First-principles data

compound; space group; theory; result
InPSeZn (112̄0); R3m, #160; r2SCAN+rVV10; E_surf 0.69 J m⁻²
Ti2Ni-type Hf₂Rh; -; r2SCAN meta-GGA; "density 13.12 g/cm^3; energy relative to competing phases -6 meV/atom; cohesive energy 6.69 eV per atom; total density of states (TDOS) at EF 0.81 per eV per atom"
orthorhombic CuGeO₃; -; r2SCAN+U+rVV10; "stabilisation energy of spiral magnetic order with respect to the lowest-energy collinear order 0.0 meV per magnetic atom; share of the cost of twisting the spins removed by exchange frustration 60 %; canting angle from collinear alignment of the spin spiral's closest spins that rotate relative to each other 0.00 °; magnitude of the spin-spiral wave vector q 0 ° per nm"
Fe₃GaGe₂; P6/mmm, #191; r2SCAN meta-GGA; average volume per atom 14.5 Å³/atom